Simulation summary

α-Al2O3 (R-3c), Sc on Al's site, net spin 0 μB at charge 0 and 1 μB at charge -1; hybrid DFT (HSE06) (remark: from an extrapolated curve; such barriers missed their lab check, and real ones can be far lower); Marcus capture barrier (electron capture at charge 0): 0.10 eV
In0.5Ga0.5As(110) (clean surface), O atom (bonded to Ru, and to Ga and In of the surface) of intact adsorbed RuO4, adsorbate coverage of 0.69 per nm²; HSE06 ΔSCF on r²SCAN+rVV10 geometries (remark: its lab check passed, but had no case like this; the alloy is an ordered stand-in; a bond of the surface opens; less sure, as electrons probably drifted into a level that the hole pulls down); core-level O 1s binding energy (from the vacuum level of the adsorbate-free surface, calibrated to one measured line): 535.17 eV
AlN(0001), with three F for every four top Al atoms, ligand transfer F* + Hacac → acac* + HF, which hands acac to a top Al atom (originally bonded to 3 N and 3 F), 1.33 nm² cell; transition-state theory on HSE06-D3(BJ)//r²SCAN+rVV10 (remark: r2SCAN+rVV10 missed its lab check on barriers; a bond has opened before the start, over an unknown barrier; the barrier may be largely the molecule's release from another site; the polar slab has an unscreened field; the products lie above the transition state); log10 of the rate constant of crossing the barrier in s⁻¹ (from the adsorbed state, 150 °C): 7.3; log10 of the rate constant of crossing the barrier in s⁻¹ (from the adsorbed state, 250 °C): 8.4; log10 of the rate constant of crossing the barrier in s⁻¹ (from the adsorbed state, 350 °C): 9.1
beta-Ga2O3, In–Li defect pair (In_Ga–Li_i), charge +1, on the Ga site with 6 O at 1.94 to 2.07 Å, atom: Li with 4 O at 1.74 to 2.28 Å and 3 Ga at 2.33 to 2.56 Å, part of the defect; DFT (r2SCAN); Bader charge of Li (ground state): 0.82 e
a-InGaZnO (In:Ga:Zn = 5:1:6), O atom (bonded to 2 In and 2 Zn; to 1 In and 3 Zn without the defect; 2.29 Å from the defect) at an O vacancy with one H 2.7 Å away (charge -1; as H on metal; the missing O was bonded to 1 In and 3 Zn; the metals nearest to the vacant site are Zn at 1.6 Å, Zn at 1.8 Å, In at 2.0 Å, Zn at 2.2 Å and Zn at 3.1 Å); LAK on r²SCAN geometries (remark: such values missed their lab check; a learned potential made the glass; it may ionize in a larger cell; metals trap two of the electrons, and in HSE06 such forms are almost never as stable as charge +1); quadrupole coupling C_Q of ¹⁷O: 2.99 MHz
otherwise H-covered Si(110), band of the Si-H stretch of SiH bonded to three Si (2 modes per cell) beside the reacting site before the step SiH2Cl2(g) → SiH2Cl* + Cl* (at two bonded surface atoms (bare Si and bare Ge)), 1.3 nm² cell; DFT-PBEsol (remark: not checked against measurements; rough, from few k-points); infrared intensity (per cell, summed over both in-plane directions): 140 km/mol
N diffusion along the Σ11 [1-10] symmetric tilt boundary with a (113) boundary plane in fcc Ag; DFT-PBEsol (remark: the same calculation in r2SCAN missed its lab check); segregation energy from its most stable site in bulk Ag (negative if bound): -0.48 eV
Ru(0001) slab with H adatoms in threefold fcc sites at full monolayer coverage, C atom (in C8H23N2Si; bonded to 3 H and C; 4.0 Å above the adsorbate-free surface's top heavy atom; one of 2 alike) of reacted SiH2(NEt2)2 (turned into C8H23N2Si (with H from the slab, on Ru)), adsorbate coverage of 0.63 per nm²; PBEsol ΔSCF on r²SCAN+rVV10 geometries (remark: its lab check passed, but had no case like this; other products may be lower; the hole is probably overscreened in this small cell); core-level C 1s binding energy (from the Fermi level, calibrated to one measured line): 285.71 eV